With r²SCAN, we obtain for a (001) slab of beta-manganese monoboride (thickness t = 8.1 Å) a net moment of 1.1 μB per atom. Calculations on a 2D sheet of Ce2TeI2 in R-3m, no. 166 (2 layers thick) with PBE+D3(BJ) yield a net moment of 0.5 μB per atom. With GGA-PBEsol, we obtain for cubic Mn3Ga in Fm-3m, no. 225 (remark: not the ground state) a net moment of 0.7 μB per atom. As measured, Mn3Ga (cubic D0_3, Fm-3m) has a saturation moment per atom of 0.133 μB (film, 300 K, on V-buffered MgO, possible atomic disorder). With DFT-LDA, we obtain for manganese thiophosphate in C2/m, no. 12 (remark: not the ground state) a net moment of 1.0 μB per atom. Calculations on iron monoboride in Cmcm, no. 63 with DFT-LDA yield a net moment of 0.5 μB per atom. In the lab, FeB (FeB type, Pnma) shows a saturation moment per atom of 0.56 μB (bulk magnetic measurements). With GGA-PBE, we obtain for a film, in (001) orientation, of manganese monoselenide (approximately 8 Å thick, with Ni on the outermost Mn sites) a net moment of 0.6 μB per atom. Calculations on the (110) surface of Fe2CoNi in P4/mmm (4.1 Å film) with GGA-PBE yield a net moment of 2.1 μB per atom. With vdW-DF-cx, we obtain for a (010) slab of CoPtNi in Imm2, no. 44 (thickness t = 3.6 Å) a net moment of 1.0 μB per atom.